Pt4Ho3 (space group R-3, No. 148) | anisotropic Eliashberg theory in r2SCAN | r2SCAN superconducting critical temperature from the anisotropic Eliashberg equations: 0.0 K
Al8BC5 (space group R-3m, No. 166) | anisotropic Eliashberg theory in r2SCAN | r2SCAN superconducting critical temperature from the anisotropic Eliashberg equations: 0.5 K